Computed values

We ran rev-vdW-DF2 on the reaction CH3I* → CH3* + I* on Pt(111) and found that its C–I distance in the transition state, breaking bond is 2.67 Å, its magnitude of the imaginary frequency at the transition state in the rigid-slab approximation is 388 cm^-1, its Bader charge on the adsorbate in the transition state (net) is 0.33 e and its ZPE difference between transition state and initial state is -0.08 eV.